At the HSE level, the (110) surface of Ti2TaIr (P4/mmm) (4.4 Å film) (remark: doubtful: it includes the strain energy of another functional's geometry) shows a surface energy of 2.2 J/m2. At the MACE-MPA-0 (machine-learned potential) level, an Au1 In2 Pd2(100) slab (No. 127) (3.7 Å thick) shows a surface energy of 0.9 J/m2. According to MS-B86bl, the (11-20) surface of Mo2CSi (P-6m2) (8.9 Å film) (remark: doubtful: it includes the strain energy of another functional's geometry) has a surface energy of 2.5 J/m2. According to r²SCAN, a Ge1 In1 N2 Ti4(11-20) slab (No. 187) (6.0 Å thick) has a surface energy of 1.9 J/m2. At the r2SCAN+D3(BJ)-ATM level, a Ge1 Hf1 O4(100) slab (No. 125) (7.6 Å thick) shows a surface energy of 1.3 J/m2. At the DFT-LDA level, a Ca1 Sc1 Se2(10-10) slab (No. 166) (3.4 Å thick) (remark: doubtful: it includes the strain energy of another functional's geometry) shows a surface energy of 1.1 J/m2. At the MS-B86bl level, a Ti1 W3(010) slab (No. 71) (8.9 Å thick) (remark: doubtful: it includes the strain energy of another functional's geometry) shows a surface energy of 3.1 J/m2. According to r²SCAN, a Nb4 Ta1(001) slab (No. 87) (6.5 Å thick) has a surface energy of 2.7 J/m2. At the GGA-PBEsol level, a Cu1 Mg4 O5(110) slab (No. 139) (4.2 Å thick) (remark: doubtful) shows a surface energy of 0.9 J/m2. According to r²SCAN, the (11-20) surface of Ag3Cu (R-3m) (12.7 Å film) has a surface energy of 1.1 J/m2. According to GGA-PBEsol, a Co5 Ga4 Ge1(110) slab (No. 123) (8.0 Å thick) has a surface energy of 1.5 J/m2. At the DFT-LDA level, a Hf6 In2 N1(0001) slab (No. 164) (15.3 Å thick) (remark: doubtful: it includes the strain energy of another functional's geometry) shows a surface energy of 2.0 J/m2. According to WC, a Cs1 Sb1 Sn1(110) slab (No. 12) (8.4 Å thick) (remark: doubtful: it includes the strain energy of another functional's geometry) has a surface energy of 0.3 J/m2. According to r²SCAN, a B4 Mn1(010) slab (No. 58) (8.0 Å thick) (remark: doubtful) has a surface energy of 4.1 J/m2. According to vdW-DF-C09, a La3 Ru1 Sn1(010) slab (No. 11) (3.6 Å thick) (remark: doubtful: it includes the strain energy of another functional's geometry) has a surface energy of 1.3 J/m2. According to rev-vdW-DF2, a Mo1 N1 Ta1(11-20) slab (No. 160) (5.9 Å thick) (remark: doubtful: it includes the strain energy of another functional's geometry) has a surface energy of 2.8 J/m2. At the HSEsol level, a La4 Sr1 Te5(100) slab (No. 139) (9.1 Å thick) (remark: doubtful: it includes the strain energy of another functional's geometry) shows a surface energy of 0.8 J/m2. At the HSE level, an As2 Ca1 La1 Pd2(11-20) slab (No. 164) (6.4 Å thick) (remark: doubtful: it includes the strain energy of another functional's geometry) shows a surface energy of 1.2 J/m2. According to r2SCAN+SOC, the (100) surface of Hf2Nb2CN2 (Imm2) (11.0 Å film) (remark: doubtful: it includes the strain energy of another functional's geometry) has a surface energy of 1.7 J/m2. At the r²SCAN level, a Te1 Zr2(100) slab (No. 12) (7.6 Å thick) shows a surface energy of 0.9 J/m2. At the PET-OMat-S (machine-learned potential) level, a stannite Cu2HgGeS4(100) slab (5.5 Å thick) shows a surface energy of 0.5 J/m2. At the GGA-PBEsol level, a Li1 Ru1 Si1 Ta1(110) slab (No. 216) (14.8 Å thick) shows a surface energy of 2.4 J/m2. At the PBEsol+SOC level, an Al2 Fe1 Mn1(100) slab (No. 119) (3.6 Å thick) shows a surface energy of 2.1 J/m2. At the GGA-PBEsol level, a Ge1 Ru2 Ta1(100) slab (No. 139) (10.3 Å thick) shows a surface energy of 2.5 J/m2. According to HSE, a Bi4 Mg1 Rh2(10-11) slab (No. 166) (7.7 Å thick) (remark: doubtful: it includes the strain energy of another functional's geometry) has a surface energy of 0.7 J/m2. According to r²SCAN, a Ca2 Zn3(100) slab (No. 71) (4.4 Å thick) has a surface energy of 0.9 J/m2. At the vdW-DF2 level, a Bi1 Cu1 Sn1 Te3(110) slab (No. 11) (7.7 Å thick) (remark: doubtful: it includes the strain energy of another functional's geometry) shows a surface energy of 0.2 J/m2. At the GGA-PBEsol level, the (11-20) surface of MnPdS2 (R-3m) (7.8 Å film) shows a surface energy of 0.6 J/m2. At the HSE level, the (11-20) surface of PtCuAl (P-3m1) (4.2 Å film) (remark: doubtful: it includes the strain energy of another functional's geometry) shows a surface energy of 1.5 J/m2. At the SevenNet-l3i5 (machine-learned potential) level, an Ag1 Mg3 Y3 Zn2(10-10) slab (No. 189) (12.9 Å thick) shows a surface energy of 0.7 J/m2. According to PET-OMat-S (machine-learned potential), a Ba4 Cu1 Zn1(101) slab (No. 123) (11.5 Å thick) has a surface energy of 0.2 J/m2. At the MACE-MPA-0 (machine-learned potential) level, a Ba1 Pb3(0001) slab (No. 166) (14.2 Å thick) shows a surface energy of 0.3 J/m2.